Crystal	Symmetry	System	Functional	Remark	Result
Ti2NbHf2C5	R-3m, no. 166	-	r2SCAN meta-GGA	-	electronic density of states near the Fermi level (within about 0.4 eV) 0.205 states/eV per atom
Au3Sr7	P6_3mc, no. 186	-	rev-vdW-DF2	-	electronic density of states near the Fermi level (within about 0.4 eV) 0.747 states/eV per atom
Ti4TaRu3Cu2	Cm	-	HISS	-	electronic density of states near the Fermi level (within about 0.4 eV) 0.392 states/eV per atom
Sc2RuNi	P4/mmm	-	DFT-LDA	-	electronic density of states near the Fermi level (within about 0.4 eV) 0.453 states/eV per atom
Ru6Ti5Sb	Immm, no. 71	neutral Ti monovacancy (V_Ti) (site 3 of 3), supercell size: 24 atoms	DFT (PBEsol)	doubtful: the average over energy may be far from the value at the Fermi level itself, and can even change the other way	electronic density of states near the Fermi level (within about 0.4 eV) 0.451 states/eV per atom
Zr7As4	P-1, no. 2	neutral Zr monovacancy (V_Zr) (site 3 of 8), supercell size: 44 atoms	HSE06 hybrid DFT	-	electronic density of states near the Fermi level (within about 0.4 eV) 0.495 states/eV per atom
Ti4MoWCr6	I4/mmm	-	HSE06 hybrid DFT	doubtful: a missing or small moment may come from starting with too little spin, or none	electronic density of states near the Fermi level (within about 0.4 eV) 1.037 states/eV per atom; max. Γ phonon freq. (computed cell) 304.0 cm-1
gamma AlTi	-	Pb replacing Ti (Pb_Ti), substituted fraction x = 1/16	r2SCAN meta-GGA	-	electronic density of states near the Fermi level (within about 0.4 eV) 0.742 states/eV per atom
Cu3BiSe4	Pmn21	Zn substituting for Cu (site 1 of 2), 1 in 12	DFT-LDA	-	electronic density of states near the Fermi level (within about 0.4 eV) 0.598 states/eV per atom
Pd2V2C	R-3m, no. 166	neutral interstitial B atom (B_i), supercell size: 35 atoms	r2SCAN meta-GGA	-	electronic density of states near the Fermi level (within about 0.4 eV) 0.807 states/eV per atom
GaPt9Hf2	P4/mmm, no. 123	neutral Pt-on-Hf antisite defect (Pt_Hf), supercell size: 24 atoms	r2SCAN meta-GGA	-	electronic density of states near the Fermi level (within about 0.4 eV) 0.698 states/eV per atom
Mg4CuIn	C2/c	-	r²SCAN+SOC	-	electronic density of states near the Fermi level (within about 0.4 eV) 0.353 states/eV per atom